DFT results

YbIn (Pm-3m) | r²SCAN | rms displacement along one axis at 0 K (Yb) 0.040 Å | rms displacement along one axis at 0 K (In) 0.044 Å
DyPt3B (P4mm) | r²SCAN | rms displacement along one axis at 0 K (Dy) 0.035 Å | rms displacement along one axis at 0 K (Pt) 0.030 Å | rms displacement along one axis at 0 K (B) 0.061 Å
La2OSe2 (Pnma) | r2SCAN+rVV10 | rms displacement along one axis at 0 K (La) 0.036 Å | rms displacement along one axis at 0 K (O) 0.059 Å | rms displacement along one axis at 0 K (Se) 0.044 Å
La4N2S3 (Pnnm) | r²SCAN | rms displacement along one axis at 0 K (La) 0.035 Å | rms displacement along one axis at 0 K (N) 0.060 Å | rms displacement along one axis at 0 K (S) 0.055 Å
Ba2CdS3 (Pnma) | r2SCAN+rVV10 | rms displacement along one axis at 0 K (Ba) 0.040 Å | rms displacement along one axis at 0 K (Cd) 0.042 Å | rms displacement along one axis at 0 K (S) 0.055 Å
alpha-thorium orthosilicate | r²SCAN | rms displacement along one axis at 0 K (Th) 0.026 Å | rms displacement along one axis at 0 K (Si) 0.039 Å | rms displacement along one axis at 0 K (O) 0.057 Å
Ni2Zn3Si (Fd-3m) | r²SCAN | rms displacement along one axis at 0 K (Ni) 0.040 Å | rms displacement along one axis at 0 K (Zn) 0.047 Å | rms displacement along one axis at 0 K (Si) 0.048 Å
HfSnO4 (Cmmm) | r²SCAN | rms displacement along one axis at 0 K (Hf) 0.028 Å | rms displacement along one axis at 0 K (Sn) 0.029 Å | rms displacement along one axis at 0 K (O) 0.053 Å
barium zinc diphosphate (BaZnP2O7) (P-1) | r²SCAN | rms displacement along one axis at 0 K (Ba) 0.038 Å | rms displacement along one axis at 0 K (Zn) 0.045 Å | rms displacement along one axis at 0 K (P) 0.042 Å | rms displacement along one axis at 0 K (O) 0.060 Å
Sc3S4 (C2/m) | r²SCAN | rms displacement along one axis at 0 K (Sc) 0.046 Å | rms displacement along one axis at 0 K (S) 0.049 Å
BiI3 (P-31m) | r2SCAN+rVV10 | rms displacement along one axis at 0 K (Bi) 0.042 Å | rms displacement along one axis at 0 K (I) 0.050 Å
ZrSnTe (P4/nmm) | r²SCAN | rms displacement along one axis at 0 K (Zr) 0.037 Å | rms displacement along one axis at 0 K (Sn) 0.035 Å | rms displacement along one axis at 0 K (Te) 0.035 Å
BaMo3Se3 (P63/m) | r²SCAN | rms displacement along one axis at 0 K (Ba) 0.042 Å | rms displacement along one axis at 0 K (Mo) 0.032 Å | rms displacement along one axis at 0 K (Se) 0.042 Å
pyrochlore Tl2Mn2O7 | r2SCAN+U | rms displacement along one axis at 0 K (Tl) 0.033 Å | rms displacement along one axis at 0 K (Mn) 0.034 Å | rms displacement along one axis at 0 K (O) 0.055 Å
Cs3Sr2PaS6 (C2/m) | r2SCAN+rVV10 | rms displacement along one axis at 0 K (Cs) 0.048 Å | rms displacement along one axis at 0 K (Sr) 0.044 Å | rms displacement along one axis at 0 K (Pa) 0.030 Å | rms displacement along one axis at 0 K (S) 0.055 Å
La3Si2O8F (C2/c) | r²SCAN | rms displacement along one axis at 0 K (La) 0.034 Å | rms displacement along one axis at 0 K (Si) 0.041 Å | rms displacement along one axis at 0 K (O) 0.058 Å | rms displacement along one axis at 0 K (F) 0.071 Å
Ti2Si (P-62m) | r²SCAN | rms displacement along one axis at 0 K (Ti) 0.041 Å | rms displacement along one axis at 0 K (Si) 0.047 Å
CdBeS2 (Pna21) | r²SCAN | rms displacement along one axis at 0 K (Cd) 0.043 Å | rms displacement along one axis at 0 K (Be) 0.069 Å | rms displacement along one axis at 0 K (S) 0.049 Å
Ga2Te3 (I41md) | r2SCAN+rVV10 | rms displacement along one axis at 0 K (Ga) 0.048 Å | rms displacement along one axis at 0 K (Te) 0.046 Å
dicalcium stannide (Ca2Sn) (Pnma) | r²SCAN | rms displacement along one axis at 0 K (Ca) 0.058 Å | rms displacement along one axis at 0 K (Sn) 0.043 Å
tau4-FeAl3Si2 (Pbcn) | r²SCAN | rms displacement along one axis at 0 K (Fe) 0.036 Å | rms displacement along one axis at 0 K (Al) 0.052 Å | rms displacement along one axis at 0 K (Si) 0.050 Å
tetradymite (Bi2Te2S) | r2SCAN+rVV10 | rms displacement along one axis at 0 K (Bi) 0.038 Å | rms displacement along one axis at 0 K (Te) 0.040 Å | rms displacement along one axis at 0 K (S) 0.059 Å
Ca2GaNbO6 (P21/c) | r²SCAN | rms displacement along one axis at 0 K (Ca) 0.048 Å | rms displacement along one axis at 0 K (Ga) 0.035 Å | rms displacement along one axis at 0 K (Nb) 0.031 Å | rms displacement along one axis at 0 K (O) 0.056 Å
BaZnTiSe4 (P4/nbm) | r2SCAN+rVV10 | rms displacement along one axis at 0 K (Ba) 0.044 Å | rms displacement along one axis at 0 K (Zn) 0.050 Å | rms displacement along one axis at 0 K (Ti) 0.044 Å | rms displacement along one axis at 0 K (Se) 0.046 Å